First-principles data

According to r²SCAN, the interface between Al and InP(110) has an interfacial energy γ of 0.412 J/m².

According to r²SCAN+rVV10, a film of WC-type ZrTe(10-11) on tetragonal MgF₂(101), lattice match 2 (remark: this method failed a lab check: work of separation) has an ideal work of separation of 0.838 J/m².

According to r²SCAN, La₂SnSe (R-3m, #166) (partner: Ag(001)) has an adhesion work on the Ag(001) surface (r2SCAN meta-GGA) of 1.09 J/m², a ratio of work of adhesion to work of cohesion for the interface with Ag(001) (DFT-r2SCAN) of 0.55 and a r²SCAN-calculated excess energy per unit area of the interface with Ag(001) of 0.48 J/m².

According to r²SCAN+rVV10 with HSE06 band edges, the tetragonal CuInS₂(101)/cubic Si(111) heterointerface, lattice match 3 has a VBO (CuInS₂ − Si) of -0.529 eV and a CBO (CuInS₂ − Si) of -0.457 eV. Measurements on the interface of Si with CuInS2 find a valence band offset of 0.08 eV (in size, core-level XPS).

According to r²SCAN+rVV10 with HSE06 band edges, the cubic CsCl(110)/rhombohedral Cs₂O(0001) heterointerface has a VBO (CsCl − Cs₂O) of -4.47 eV and a CBO (CsCl − Cs₂O) of -0.144 eV.

At the r²SCAN+rVV10 with HSE06 band edges level, the cubic FeSi(110)/body-centered cubic Ag₃PO₄(110) heterointerface shows a VBO (FeSi − Ag₃PO₄) of 0.918 eV and a CBO (FeSi − Ag₃PO₄) of 0.605 eV.

At the r²SCAN+rVV10 level, a film of hexagonal MoS₂(0001) on orthorhombic RbO(013) shows an ideal work of separation of 0.337 J/m², a shortest film–substrate distance of 3.24 Å and an interfacial dipole shift of 3.57 eV.

At the HSE06 + spin-orbit coupling level, GaP0.6875Sb0.3125/Hg0.125Mg0.875S on Ge(110) shows a VBO (GaP₀.₆₈₇₅Sb₀.₃₁₂₅ − Hg₀.₁₂₅Mg₀.₈₇₅S) of 2.25 eV, a calculated bandgap of GaP₀.₆₈₇₅Sb₀.₃₁₂₅ of 1.48 eV and a calculated bandgap of Hg₀.₁₂₅Mg₀.₈₇₅S of 3.42 eV.